{"compound": "trigonal ZrSnSe₂Te₂", "space_group": "P3̄m1", "system": "-1.5% biaxial strain in the (0001) plane", "method": "r²SCAN+D3(BJ)", "out-of-plane strain ε⊥ for the (0001) orientation [%]": 0.752}
{"compound": "monoclinic sodium barium bismuth antimonide (Na₈Ba₂Bi₃Sb)", "space_group": "Pm", "method": "hybrid DFT (HSE06)", "theoretical Eg^dir [eV]": 0.811}
{"compound": "MnFeCo3Ni3", "space_group": "C2/m", "system": "on the lattice of MnFePd3Ni3", "method": "DFT (PBEsol)", "density of states N(E) averaged over approximately EF ± 0.2 eV [states/eV per atom]": 1.077, "spin polarization around the Fermi energy [%]": -60.63, "isotropic shear modulus μ (Hill approximation) [GPa]": 56.96, "VRH Young's modulus [GPa]": 141.6, "maximum spin magnetic moment on a single atom [μ_B]": 3.274, "ν_VRH": 0.243}
{"compound": "rhombohedral intermetallic Fe₄CoIn₂", "space_group": "R3̄m", "method": "DFT (PBEsol)", "remark": "doubtful", "crystallographic density Dx [g/cm³]": 9.089}
{"compound": "rhombohedral tantalum indium carbide (Ta₂In₂C)", "space_group": "R3̄m", "method": "DFT (PBEsol)", "remark": "without LO-TO splitting", "highest-frequency Γ mode without LO–TO splitting [cm^-1]": 674}
{"compound": "orthorhombic intermetallic Ag₁₂CuAu", "space_group": "Cmmm", "system": "+0.5% uniaxial strain along [100]", "method": "DFT (r2SCAN)", "density of states N(E) averaged over approximately EF ± 0.4 eV [states/eV per atom]": 0.252}
{"compound": "ScTiMn2", "space_group": "P4/mmm", "method": "DFT (r2SCAN)", "remark": "doubtful", "average volume per atom [Å3/atom]": 17.3}
{"compound": "triclinic Se₂S", "space_group": "P1", "system": "-2.4% biaxial strain in the (001) plane", "method": "HSE06+D3", "theoretical Eg^dir [eV]": 2.392, "orientationally averaged effective hole mass (harmonic average) [m0]": 1.339, "elastic strain energy [meV per atom]": 1.570, "mean biaxial stress (tension positive) [GPa]": -0.256}
{"compound": "orthorhombic intermetallic Ag₇Ga", "space_group": "Pmmm", "method": "GFN1-xTB (tight binding)", "isotropic shear modulus μ (Hill approximation) [GPa]": 19.69, "VRH Young's modulus [GPa]": 55.30, "ν_VRH": 0.404, "speed of sound (longitudinal, polycrystalline) [km/s]": 3.659, "S-wave velocity of the polycrystalline material [km/s]": 1.467, "Debye temperature ΘD from the average sound velocity [K]": 186.4}
{"compound": "tetragonal intermetallic Hf₅Ir₄Co", "space_group": "P4/mmm", "method": "BLYP", "remark": "not the ground state", "density of states N(E) averaged over approximately EF ± 0.2 eV [states/eV per atom]": 0.721, "spin polarization around the Fermi energy [%]": -2.77, "maximum spin magnetic moment on a single atom [μ_B]": 1.235}
{"compound": "AuMnO2", "space_group": "R-3m", "method": "PBEsol+SOC", "density of states N(E) averaged over approximately EF ± 0.2 eV [states/eV per atom]": 0.460, "maximum spin magnetic moment on a single atom [μ_B]": 3.719, "max. abs. orbital moment on a single atom [μ_B]": 0.003}
{"compound": "monoclinic intermetallic NiAg₅In₄", "space_group": "C2/m", "system": "+2.4% biaxial strain in the (001) plane", "method": "hybrid DFT (HSE06)", "density of states N(E) averaged over approximately EF ± 0.2 eV [states/eV per atom]": 0.361, "mean biaxial stress (tension positive) [GPa]": 1.868}
{"compound": "monoclinic Bi₂Ga₂Te₃S₃", "space_group": "Pm", "method": "r²SCAN+D3(BJ)", "E_f [eV/atom]": -0.34}
{"compound": "cubic intermetallic TiMnIrSn", "space_group": "F4̄3m", "method": "optB88-vdW+SOC", "remark": "doubtful: the gap is so narrow that the bands may be inverted", "orientationally averaged effective hole mass (harmonic average) [m0]": 0.833}
{"compound": "rocksalt zinc telluride", "space_group": "Fm3̄m", "method": "DFT (PBEsol)", "C44 [GPa]": 18.15, "ν_VRH": 0.339, "speed of sound (longitudinal, polycrystalline) [km/s]": 3.690, "S-wave velocity of the polycrystalline material [km/s]": 1.823, "Debye temperature ΘD from the average sound velocity [K]": 215.7, "experiment": "ZnTe (F-43m): Poisson's ratio = 0.31, longitudinal speed of sound = 3.8 km/s (298 K); ZnTe (cubic, F-43m): Debye temperature = 225 K (single crystal)"}
{"compound": "monoclinic TiSnS₂Se₂", "space_group": "Cm", "method": "rVV10", "average volume per atom [Å3/atom]": 23.8}
{"compound": "orthorhombic C₂H₄S₂", "space_group": "Pna2₁", "method": "r²SCAN+D3(BJ)", "effective mass of electrons [m0]": 2.36}
{"compound": "tetragonal intermetallic ZnZr₄In₅", "space_group": "P4/mmm", "method": "PET-OMAD-S (machine-learned potential)", "lowest q = 0 optical phonon frequency ν_opt (minus sign if imaginary) [cm^-1]": 21.12}
{"compound": "In3Se", "space_group": "R-3m", "method": "DFT (r2SCAN)", "average volume per atom [Å3/atom]": 26.8}
{"compound": "SrAuIn", "space_group": "Pnma", "system": "+2.25% biaxial strain in the (001) plane", "method": "DFT (r2SCAN)", "largest Sr–ligand distance in the first coordination shell [angstrom]": 4.078, "out-of-plane strain ε⊥ for the (001) orientation [%]": -2.871}
{"compound": "orthorhombic cobalt palladium boride (CoPdB₂)", "space_group": "Pmc2₁", "method": "DFT (r2SCAN)", "remark": "doubtful: it includes the strain energy of another functional's geometry", "E_f [eV/atom]": -0.04}
{"compound": "cubic intermetallic Rh₇In", "space_group": "Fm3̄m", "method": "PET-OMat-S (machine-learned potential)", "remark": "without LO-TO splitting", "highest-frequency Γ mode without LO–TO splitting [cm^-1]": 247}
{"compound": "tetragonal intermetallic ScZrBi", "space_group": "I4/mmm", "system": "-4.5% biaxial strain in the (110) plane", "method": "DFT (PBEsol)", "density of states N(E) averaged over approximately EF ± 0.2 eV [states/eV per atom]": 0.950, "elastic strain energy [meV per atom]": 62.67, "mean biaxial stress (tension positive) [GPa]": -10.34}
{"compound": "monoclinic indium gallium telluride (In₅Ga₃Te₈)", "space_group": "Pm", "system": "+1.5% biaxial strain in the (001) plane, other dimensions held", "method": "DFT (PBEsol)", "theoretical band gap [eV]": 0.00}
{"compound": "K2CaH4", "space_group": "I4/mmm", "method": "DFT (LDA)", "C33 [GPa]": 48.48, "C44 [GPa]": 13.65, "ν_VRH": 0.220, "speed of sound (longitudinal, polycrystalline) [km/s]": 5.301, "S-wave velocity of the polycrystalline material [km/s]": 3.178, "Debye temperature ΘD from the average sound velocity [K]": 399.2}
{"compound": "monoclinic intermetallic Ir₄Zn₃In₃", "space_group": "P2/m", "method": "DFT (PBEsol)", "E_f [eV/atom]": -0.03}
{"compound": "tetragonal barium gold phosphide (BaAu₂P₂)", "space_group": "I4/mmm", "method": "DFT (r2SCAN)", "theoretical band gap [eV]": 0.00}
{"compound": "tetragonal intermetallic Cu₈Sn", "space_group": "I4/mmm", "method": "hybrid DFT (HSE06)", "theoretical band gap [eV]": 0.00}
{"compound": "rhombohedral KBa₂O₆Br", "space_group": "R3̄", "method": "hybrid DFT (HSE06)", "theoretical Eg^dir [eV]": 3.775, "median photon energy hν for optical transitions [eV]": 11.38}
{"compound": "trigonal indium copper titanium chloride (InCuTiCl₆)", "space_group": "P312", "system": "+1.5% biaxial strain in the (0001) plane, other dimensions held", "method": "hybrid DFT (HSE06)", "theoretical Eg^dir [eV]": 1.637}
{"compound": "La3Cu", "space_group": "Imm2", "method": "WC", "remark": "doubtful: it includes the strain energy of another functional's geometry", "E_f [eV/atom]": 0.04}
{"compound": "trigonal calcium tin sulfide (CaSn₂S₃)", "space_group": "P3̄m1", "method": "DFT (LDA)", "orientationally averaged effective hole mass (harmonic average) [m0]": 0.195, "median photon energy hν for optical transitions [eV]": 3.232}